Simulation summary

trigonal Sn2PbSi (P3m1); GGA-PBEsol; elastic constant C33 89.16 GPa; elastic constant C44 17.14 GPa; Poisson's ratio (Hill average) 0.306; longitudinal speed of sound in a polycrystal 3.390 km/s; transverse speed of sound in a polycrystal 1.793 km/s; elastic Debye temperature 187.7 K
tetragonal ordered InP0.6As0.4 (I-4m2); GGA-PBEsol; elastic constant C33 87.80 GPa; elastic constant C44 39.41 GPa; Poisson's ratio (Hill average) 0.293; Vickers hardness (empirical estimate) 4.506 GPa; longitudinal speed of sound in a polycrystal 4.459 km/s; transverse speed of sound in a polycrystal 2.413 km/s
tetragonal Mg4AlSn (P4/mmm); GGA-PBEsol; elastic constant C33 66.60 GPa; elastic constant C44 28.85 GPa; Drude plasma energy (mean over directions) 4.391 eV; Drude plasma energy (in the basal plane) 4.510 eV; Drude plasma energy (along c) 4.143 eV; resistivity times mean free path, ρλ (mean over directions) 19.30 10⁻¹⁶ Ω m²
rhombohedral BaSrCuZn (R3m); GGA-PBEsol; elastic constant C33 23.08 GPa; elastic constant C44 5.93 GPa; Drude plasma energy (mean over directions) 3.673 eV; Drude plasma energy (in the basal plane) 3.908 eV; Drude plasma energy (along c) 3.150 eV; resistivity times mean free path, ρλ (mean over directions) 17.82 10⁻¹⁶ Ω m²
hexagonal MgScAu2Si2 (P-6m2); HSE; elastic constant C33 149.2 GPa; elastic constant C44 51.86 GPa; Poisson's ratio (Hill average) 0.275; longitudinal speed of sound in a polycrystal 4.774 km/s; transverse speed of sound in a polycrystal 2.659 km/s; elastic Debye temperature 339.7 K
hexagonal Mg3Pd2Ag3 (P-62m); GGA-PBEsol; elastic constant C33 124.3 GPa; elastic constant C44 33.71 GPa; Poisson's ratio (Hill average) 0.338; longitudinal speed of sound in a polycrystal 4.249 km/s; transverse speed of sound in a polycrystal 2.104 km/s; elastic Debye temperature 274.8 K
trigonal TlPbGaF6 (P3); GGA-PBEsol; elastic constant C33 11.03 GPa; elastic constant C44 10.99 GPa; Poisson's ratio (Hill average) 0.191; longitudinal speed of sound in a polycrystal 2.008 km/s; transverse speed of sound in a polycrystal 1.240 km/s; elastic Debye temperature 160.3 K
ZrCu2Ge2 (I4/mmm); GGA-PBEsol; elastic constant C33 205.2 GPa; elastic constant C44 30.60 GPa; Poisson's ratio (Hill average) 0.361; longitudinal speed of sound in a polycrystal 4.938 km/s; transverse speed of sound in a polycrystal 2.300 km/s; elastic Debye temperature 311.8 K
rhombohedral Sr2LiO2Br (R-3m); GGA-PBEsol; elastic constant C33 88.72 GPa; elastic constant C44 12.44 GPa; Poisson's ratio (Hill average) 0.339; longitudinal speed of sound in a polycrystal 4.482 km/s; transverse speed of sound in a polycrystal 2.214 km/s; elastic Debye temperature 266.3 K
trigonal TaW3CN3 (P3m1); GGA-PBEsol; elastic constant C33 583.7 GPa; elastic constant C44 27.65 GPa; Poisson's ratio (Hill average) 0.422; longitudinal speed of sound in a polycrystal 5.081 km/s; transverse speed of sound in a polycrystal 1.867 km/s; elastic Debye temperature 274.8 K
rhombohedral Ta5Nb2 (R-3m); GGA-PBEsol; elastic constant C33 278.1 GPa; elastic constant C44 61.73 GPa; Poisson's ratio (Hill average) 0.362; longitudinal speed of sound in a polycrystal 4.378 km/s; transverse speed of sound in a polycrystal 2.038 km/s; elastic Debye temperature 262.6 K
trigonal RbAgPtF6 (P312); GGA-PBEsol; elastic constant C33 19.27 GPa; elastic constant C44 9.72 GPa; Poisson's ratio (Hill average) 0.350; longitudinal speed of sound in a polycrystal 2.586 km/s; transverse speed of sound in a polycrystal 1.242 km/s; elastic Debye temperature 155.1 K
trigonal Ta2Nb2S7Se (P3m1); rVV10; elastic constant C33 53.79 GPa; elastic constant C44 14.39 GPa; Poisson's ratio (Hill average) 0.237
tetragonal SrRhSi (P4/nmm); HSE; elastic constant C33 27.41 GPa; elastic constant C44 21.83 GPa; Poisson's ratio (Hill average) 0.177; longitudinal speed of sound in a polycrystal 4.103 km/s; transverse speed of sound in a polycrystal 2.569 km/s; elastic Debye temperature 289.9 K
trigonal Sc2HfRh2 (P-3m1); HSE; elastic constant C33 136.5 GPa; elastic constant C44 64.57 GPa; Poisson's ratio (Hill average) 0.338; longitudinal speed of sound in a polycrystal 4.731 km/s; transverse speed of sound in a polycrystal 2.341 km/s; elastic Debye temperature 289.7 K
Pd6Au2CdAg3 (I4mm); GGA-PBEsol; elastic constant C33 192.2 GPa; elastic constant C44 79.52 GPa; Poisson's ratio (Hill average) 0.375; longitudinal speed of sound in a polycrystal 4.153 km/s; transverse speed of sound in a polycrystal 1.859 km/s; elastic Debye temperature 249.2 K
tetragonal Ga2S2Te (I4_1md); GGA-PBEsol; elastic constant C33 52.10 GPa; elastic constant C44 21.59 GPa; Poisson's ratio (Hill average) 0.210; longitudinal speed of sound in a polycrystal 3.527 km/s; transverse speed of sound in a polycrystal 2.138 km/s; elastic Debye temperature 240.2 K
tetragonal HfNiSi (P4/nmm); HSE; elastic constant C33 333.0 GPa; elastic constant C44 109.8 GPa; Poisson's ratio (Hill average) 0.268; longitudinal speed of sound in a polycrystal 5.467 km/s; transverse speed of sound in a polycrystal 3.076 km/s; elastic Debye temperature 415.7 K
tetragonal YCuNiGe2 (I-4m2); GGA-PBEsol; elastic constant C33 194.6 GPa; elastic constant C44 62.42 GPa; Drude plasma energy (mean over directions) 5.379 eV; Drude plasma energy (in the basal plane) 4.716 eV; Drude plasma energy (along c) 6.505 eV; resistivity times mean free path, ρλ (mean over directions) 12.03 10⁻¹⁶ Ω m²
hexagonal YNiGe (P6_3/mmc); r²SCAN (remark: doubtful: it relaxed to a cell whose proportions differ from the given one's by over 8%); elastic constant C33 90.35 GPa; elastic constant C44 50.64 GPa; Poisson's ratio (Hill average) 0.333; longitudinal speed of sound in a polycrystal 4.816 km/s; transverse speed of sound in a polycrystal 2.411 km/s; elastic Debye temperature 303.5 K
tetragonal CoNi2Zn3 (P4/mmm); GGA-PBEsol; elastic constant C33 223.7 GPa; elastic constant C44 128.8 GPa; Poisson's ratio (Hill average) 0.358
tetragonal SrPdAuSi2 (I-4m2); vdW-DF2; elastic constant C33 117.1 GPa; elastic constant C44 34.48 GPa; Poisson's ratio (Hill average) 0.328; longitudinal speed of sound in a polycrystal 3.869 km/s; transverse speed of sound in a polycrystal 1.958 km/s; elastic Debye temperature 235.8 K
hexagonal SrPt3Ga2 (P6/mmm); HISS; elastic constant C33 290.1 GPa; elastic constant C44 62.60 GPa; Poisson's ratio (Hill average) 0.289; longitudinal speed of sound in a polycrystal 4.392 km/s; transverse speed of sound in a polycrystal 2.393 km/s; elastic Debye temperature 302.1 K
hexagonal BaPdO3 (P6_3mc); GGA-PBEsol; elastic constant C33 198.6 GPa; elastic constant C44 11.81 GPa; Poisson's ratio (Hill average) 0.324; longitudinal speed of sound in a polycrystal 4.057 km/s; transverse speed of sound in a polycrystal 2.072 km/s; elastic Debye temperature 281.6 K
trigonal Cd3ZnSTe3 (P3m1); GGA-PBEsol; elastic constant C33 83.15 GPa; elastic constant C44 13.39 GPa; Poisson's ratio (Hill average) 0.344; longitudinal speed of sound in a polycrystal 3.464 km/s; transverse speed of sound in a polycrystal 1.690 km/s; elastic Debye temperature 181.8 K
rhombohedral CsAcSeTe (R3m); GGA-PBEsol; elastic constant C33 44.88 GPa; elastic constant C44 16.69 GPa; Poisson's ratio (Hill average) 0.272; longitudinal speed of sound in a polycrystal 2.900 km/s; transverse speed of sound in a polycrystal 1.622 km/s; elastic Debye temperature 156.3 K
trigonal HfMoPtS6 (P3m1); rVV10; elastic constant C33 45.72 GPa; elastic constant C44 16.35 GPa; Poisson's ratio (Hill average) 0.234
trigonal HfTi4S4Se6 (P3m1); HSE06+D3(BJ); elastic constant C33 64.84 GPa; elastic constant C44 23.05 GPa; Poisson's ratio (Hill average) 0.192
rhombohedral SrInGaSnO6 (R3); GGA-PBEsol; elastic constant C33 210.8 GPa; elastic constant C44 51.06 GPa; Poisson's ratio (Hill average) 0.328; longitudinal speed of sound in a polycrystal 5.842 km/s; transverse speed of sound in a polycrystal 2.954 km/s; elastic Debye temperature 423.9 K
MoNi2Si2 (P4/mbm); GGA-PBEsol; elastic constant C33 389.2 GPa; elastic constant C44 102.3 GPa; Poisson's ratio (Hill average) 0.280; longitudinal speed of sound in a polycrystal 7.172 km/s; transverse speed of sound in a polycrystal 3.965 km/s; elastic Debye temperature 578.0 K
tetragonal Be2GeTiP4 (I-4); GGA-PBEsol; elastic constant C33 122.3 GPa; elastic constant C44 25.46 GPa; Poisson's ratio (Hill average) 0.365; longitudinal speed of sound in a polycrystal 6.240 km/s; transverse speed of sound in a polycrystal 2.877 km/s; elastic Debye temperature 369.7 K
tetragonal SnSi5C6 (P-4m2); GGA-PBEsol; elastic constant C33 347.5 GPa; elastic constant C44 198.5 GPa; Poisson's ratio (Hill average) 0.192; Vickers hardness (empirical estimate) 24.02 GPa; longitudinal speed of sound in a polycrystal 10.07 km/s; transverse speed of sound in a polycrystal 6.222 km/s